Simulation summary

Crystal	Space group	System	observed	Method	Remark	Result
AgCu	P4/nmm	-	-	hybrid DFT (HSE06)	doubtful: it includes the strain energy of another functional's geometry	enthalpy of formation 0.06 eV atom⁻¹
rock-salt ScS	Fm-3m	-2.25% uniaxial strain along [001]	-	DFT-PBEsol	without LO-TO splitting	top zone-centre optical mode 375 cm⁻¹
barium metastannate	C2/m	fixed PbSnO3 cell	unstrained BaSnO3 (cubic perovskite, Pm-3m): smallest direct gap 3.5 eV (approximate)	r²SCANh+SOC	-	calculated E_g^dir 3.994 eV
NbPd2	Immm	-1% biaxial strain in the (100) plane	-	rVV10	-	density of states within about 0.2 eV of the Fermi energy 0.658 states/eV per atom; average Fermi velocity 4.933 10⁵ m/s; strain energy 3.215 meV per atom; mean in-plane stress (negative in compression) -3.043 GPa